Calculated properties

According to r2SCAN+D3(BJ)-ATM, SrCaHf3O8 (#8) (remark: doubtful: it includes the strain energy of another functional's geometry) has an energy of mixing ΔE_mix (reference states: Ca2Hf3O8 and Sr2Hf3O8, both in space group C2/m) of 4.559 meV per atom.